First-principles data

| crystal | case | theory | remark | result |
|---|---|---|---|---|
| surface reaction CH3CH(CH3)OH_ads → CH3C(CH3)OH_ads + H_ads on Ir(111) with 2.9 × 10¹⁴ cm⁻² of preadsorbed CH2CHCH2 | periodic surface cell of 1.03 square nanometres | harmonic transition-state theory on RPBE//rev-vdW-DF2 | the layer rearranges into a higher form than its reference, and a lower one may exist; may be too fast, as any rise to the separated fragments isn't counted; the reactant is unbound in this method, so this means little | log10(kf/s⁻¹) at 200 °C 0.2; log10(kf/s⁻¹) at 300 °C 2.5; log10(kf/s⁻¹) at 400 °C 4.0 |
| surface reaction O3_ads → O2_ads + O_ads on Rh(111) with 9.9 × 10¹⁴ cm⁻² of preadsorbed CO | periodic surface cell of 1.01 square nanometres | harmonic transition-state theory on optB88-vdW//rev-vdW-DF2 | the same calculation in rev-vdW-DF2 missed its lab check on clean surfaces' barriers; it may split as it lands | log10(kf/s⁻¹) at 200 °C 13.0; log10(kf/s⁻¹) at 300 °C 13.1; log10(kf/s⁻¹) at 400 °C 13.1 |
| the reaction MoCp(CO)2(NO)* + O* → Mo(CO)2(NO)* + cyclo[CH(O)CHCHCHCH]* on Mo(321) precovered with 10.8 O per nm² | 1.67 nm² cell | harmonic transition-state theory on optB88-vdW//rev-vdW-DF2 | the same calculation in rev-vdW-DF2 missed its lab check on clean surfaces' barriers; the surface itself rearranges; the layer rearranges into a higher form than its reference, and a lower one may exist; only an estimate, as no saddle converged; may be too fast, as any rise to the separated fragments isn't counted | log10 k_fwd (s⁻¹ per site, unit coverages) at 200 °C -44.1; log10 k_fwd (s⁻¹ per site, unit coverages) at 300 °C -34.0; log10 k_fwd (s⁻¹ per site, unit coverages) at 400 °C -26.9 |
| CH3CH2I* → CH2CH2I* + H* on Ru(0001) already carrying 11.8 × 10¹⁴ F adatoms/cm² | periodic surface cell of 1.02 square nanometres | harmonic transition-state theory on optB88-vdW//rev-vdW-DF2 | the same calculation in rev-vdW-DF2 missed its lab check on clean surfaces' barriers; the barrier may be far too high, as the path may not begin at the reactant's lowest pose | log10(kf/s⁻¹) at 200 °C -7.7; log10(kf/s⁻¹) at 300 °C -4.3; log10(kf/s⁻¹) at 400 °C -1.9; log10 of the backward rate constant in site⁻¹ s⁻¹ at 300 °C and unit coverages 12.3; common logarithm of the reaction probability per surface collision from the gas phase at 300 °C, layer blocking not included -8.9 |